crystal & space group & case & method & remark & Ga impurity formation energy, referenced to bulk Ga and bulk Sc [eV] \\
\hline
ScAl3 & Pm-3m & substitutional Ga on the Sc site (Ga_Sc) & RPBE on r²SCAN geometries & not checked against measurements & 2.51 \\